Calculated properties

crystal & case & theory & remark & In 1s binding energy shift without final-state effects, relative to the In average in the defect-free film [eV] & initial-state ΔBE(In 1s) vs. the same atom without the defect [eV] \\
\hline
amorphous In-Zn oxide (In:Zn = 5:1) & In atom (bonded to 5 O; 3.87 Å from the defect) at an O vacancy (charge +2; the missing O was bonded to 3 In; nearest metals In at 1.9 Å, In at 2.1 Å, In at 3.0 Å, In at 3.6 Å and In at 3.7 Å) & r2SCAN & not checked against measurements; a learned potential made the glass; includes a lasting rearrangement of the glass; without the cell's charged background, about 0.2 eV higher per unit of positive charge; with the core hole its sign may differ & 0.25 & 0.19 \\
a-In–Ga–Zn–O with cation ratio In:Ga:Zn = 5:1:3 & In atom (bonded to 6 O; 3.94 Å from the defect) at an O vacancy (charge 0; the missing O was bonded to 2 In and 2 Zn; nearest metals Zn at 1.5 Å, In at 1.9 Å, In at 2.0 Å, Zn at 2.9 Å and Zn at 3.5 Å) & r2SCAN & not checked against measurements; a learned potential made the glass; the structure isn't a minimum in HSE06; with the core hole its sign may differ & -0.09 & -0.06 \\